DFT results

DFT (LDA) gives Hf5Bi4 [I4/m] an E_f of -0.2 eV/atom.
DFT-PBEsol gives Cu2ZnGeS4 [Aem2] an E_f of -0.5 eV/atom.